DFT results

When the Ti4SiC2Sb (11-20) surface [P-6m2] (6.2 Å thick) is calculated with vdW-DF (remark: doubtful: it includes the strain energy of another functional's geometry), the E_surf is 1.80 J m⁻².
When the ZrPdAg (110) surface [I4mm] (12.3 Å thick) is calculated with r2SCAN, the E_surf is 1.49 J m⁻².
When the Sn3Ge4C (11-20) surface [P3m1] (10.1 Å thick) is calculated with r2SCAN+rVV10, the E_surf is 0.74 J m⁻².
We ran PBEsol on the AgCuAu2Sn2 (010) surface [Cmme] (19.9 Å thick) and found that its E_surf is 0.79 J m⁻².
When the BaAu2GeTe4 (010) surface [I222] (4.0 Å thick) is calculated with HSE06, the E_surf is 0.13 J m⁻².
When the NiAu5Cu6 (010) surface [Cmmm] (11.7 Å thick) is calculated with HISS (remark: doubtful: it includes the strain energy of another functional's geometry), the E_surf is 1.20 J m⁻².
When the Mn3Si4 (001) surface [I4/mmm] (9.2 Å thick) is calculated with r2SCAN, the E_surf is 2.39 J m⁻².
We ran SOGGA on the Ru2PtNi (11-20) surface [R3m] (6.7 Å thick) (remark: doubtful: it includes the strain energy of another functional's geometry) and found that its E_surf is 2.97 J m⁻².
We ran r2SCAN on the (10-10) surface of ScZr2N3 [P-3m1] (8.3 Å film) and found that its E_surf is 3.15 J m⁻².
We ran WC on the chalcopyrite GaAlAs2 (110) surface (14.0 Å thick) (remark: doubtful: it includes the strain energy of another functional's geometry) and found that its E_surf is 0.76 J m⁻².
We ran MS-PBEl on the potassium monophosphide (100) surface [P212121] (6.0 Å thick) (remark: doubtful: it includes the strain energy of another functional's geometry) and found that its E_surf is 0.21 J m⁻².
When the CoAg2Al2 (11-20) surface [R3m] (8.4 Å thick) is calculated with r2SCAN, the E_surf is 1.09 J m⁻².
We ran r2SCAN+D3(BJ) on the AgSn (101) surface [I4/m] (8.9 Å thick) (remark: doubtful: it includes the strain energy of another functional's geometry) and found that its E_surf is 0.74 J m⁻².
We ran GAM on the Fe2PtPd (110) surface [P4/mmm] (9.5 Å thick) (remark: doubtful: it includes the strain energy of another functional's geometry) and found that its E_surf is 1.81 J m⁻².
We ran r2SCAN on the (100) surface of HfGeSe [P4/nmm] (7.4 Å film) and found that its E_surf is 1.24 J m⁻².
We ran MACE-MPA-0 (machine-learned potential) on the Rh3Cu (11-20) surface [R-3m] (4.0 Å thick) and found that its E_surf is 2.12 J m⁻².